Simulation summary

When the elementary step Mo(CH2CHCCH2)* + * → Mo* + CH2CHCCH2* on Mo(110) is calculated with optB88-vdW//rev-vdW-DF2 (remark: this method puts whole depositions too far uphill; a bond is so stretched that an adsorbate may be little more than its pieces), the energy of reaction with all species adsorbed separately is -0.37 eV.

When the surface reaction SiH3OCH(CH2N(CH3)2)(CH3)(ads) → SiH2OCH(CH2N(CH3)2)(CH3)(ads) + H(ads) on NiSi2(111) with Si termination is calculated with r²SCAN+rVV10//rev-vdW-DF2 (remark: not checked against measurements), the energy of reaction with all species adsorbed separately is -1.10 eV.

We ran rev-vdW-DF2//r²SCAN+rVV10 on the reaction N-H* + Hf(NMe2)4 → N-Hf(NMe2)3* + HNMe2 (Hf(NMe2)4 = tetrakis(dimethylamido)hafnium) on non-crystalline Si3N4 with areal densities of 4.3 F and 4.3 NH per square nanometre (1.16 nm² cell) (remark: not checked against measurements; its edge-sharing tetrahedra may be unusually reactive; one patch of a glass that a learned potential made; the slab has a lower form) and found that its E(adsorbed products) − E(separated reactants) is -1.60 eV, its ΔE, separated reactants → separated products is -0.78 eV and its desorption energy of the gaseous by-product is 0.82 eV.

We ran HSE06-D3(BJ)//r²SCAN+rVV10 with a CCSD(T) cluster correction on the etch step (*Si)SiF3 + HCl(g) → *SiH + SiClF3(g) (HCl breaking the last Si-Si back bond; once the site has reacted with 2 F2) on Si(100)-2×1 with the dangling bond of every dimer atom saturated by one F (1.18 nm² cell) (remark: not checked against measurements; may include the relief of strain in an etched pit) and found that its E(separated products) − E(separated reactants) is -1.09 eV, its final-state energy relative to the separated reactants (products still adsorbed) is -1.47 eV and its desorption energy of the gas-phase product is 0.38 eV.

When CH2CHC* → CHCHC* + H* on Rh(111) is calculated with optB88-vdW//rev-vdW-DF2 (remark: not checked against measurements), the energy of reaction with all species adsorbed separately is 0.13 eV.

When the reaction C5H9O2* + H2O → tBuCOOH + OH* at a full inhibitor layer of pivalic acid (bound by tBuCOOH + OH* → C5H9O2* + H2O; 2.8 per nm²) on a-SiO2 slab with 4.1 surface OH per nm² (1.45 nm² cell) is calculated with r²SCAN+rVV10 (remark: this method missed its lab check on layers' densities and losses; one patch of a glass that a learned potential made; the slab has a lower form), the E(adsorbed products) − E(separated reactants) is -0.40 eV, the ΔE, separated reactants → separated products is 0.26 eV and the desorption energy of the gaseous by-product is 0.65 eV.

We ran r²SCAN+rVV10//rev-vdW-DF2 on the decomposition of adsorbed SiBr2CH3 to adsorbed SiBrCH3 and adsorbed Br on silicon-terminated TiSi(210) (indexed with b < c < a) (remark: not checked against measurements) and found that its energy of reaction with all species adsorbed separately is 0.00 eV.

When the reaction Al(acac)(CH3)* → Al(CH3)* + acac* on Cu(111) (acac: acetylacetonate) is calculated with r²SCAN+rVV10//rev-vdW-DF2 (remark: this method puts whole depositions too far uphill), the energy of reaction with all species adsorbed separately is 1.78 eV.

When the reaction CH2CHCHCH2O* → CH2CHCHCH2* + O* on Ru(10-15) is calculated with r²SCAN+rVV10//rev-vdW-DF2 (remark: not checked against measurements), the energy of reaction with all species adsorbed separately is -1.34 eV.

We ran r²SCAN+rVV10//rev-vdW-DF2 on splitting of COOH* into CO* + OH* on the mixed aluminum/cobalt-terminated CoAl(110) surface (remark: not checked against measurements; the slab's lower magnetic state isn't used) and found that its energy of reaction with all species adsorbed separately is -1.41 eV.

When the dissociation of AlH(N(CH3)2)* into Al(N(CH3)2)* and H* on Al/Ir-terminated IrAl(110) is calculated with optB88-vdW//rev-vdW-DF2 (remark: this method puts whole depositions too far uphill; a bond is so stretched that an adsorbate may be little more than its pieces), the energy of reaction with all species adsorbed separately is -0.12 eV.

When the reaction [S]* + HfCp2Cl2 → Cl* + [S]Hf(C5H5)2Cl* (HfCp2Cl2 = dichlorobis(cyclopentadienyl)hafnium) at a full inhibitor layer of butanethiol (bound by BuSH → C4H9* + S* + ½ H2; 2.7 per nm²) on bare W(110) (1.48 nm² cell) is calculated with rev-vdW-DF2//r²SCAN+rVV10 (remark: not checked against measurements), the E(adsorbed products) − E(separated reactants) is 0.28 eV.